## Li$_{7}$Pd$_{2}$As$_{3}$ (lithium palladium arsenide) in P3m1
r²SCAN results
net magnetic moment: 0.00 μB per atom

## MgBe$_{3}$O$_{4}$ (magnesium beryllium oxide) in Pmn2$_{1}$
r²SCAN results
net magnetic moment: 0.00 μB per atom

## NaCu$_{3}$O$_{4}$ (sodium copper oxide) in P4/mmm
r²SCAN results
formation energy: -0.90 eV per atom

## CrRuF$_{6}$ (chromium ruthenium fluoride) in R$\bar{3}$
r2SCAN+U results
largest atomic moment: 2.43 μB
magnetisation: 0.24 T
lead of parallel spins over the best other order: -30.2 meV per magnetic atom

## BaBe2GaP3 in P42/mmc
r²SCAN results
volume: 18.9 Å³ per atom

## SrLaFeO$_{4}$ (strontium lanthanum iron oxide) in I4mm
r2SCAN+U+rVV10 results
volume: 13.5 Å³ per atom

## Cs3K2Os2O11 in P1
r²SCAN results
remark: the magnetic order is undecided
largest atomic moment: 0.80 μB
magnetisation: 0.03 T
lead of parallel spins over the best other order: 0.0 meV per magnetic atom

## Y$_{2}$Rh$_{3}$PtSi$_{4}$ (yttrium rhodium platinum silicide) in Ibam, compare: mixture
GGA-PBE results
band gap in PBE: 0.00 eV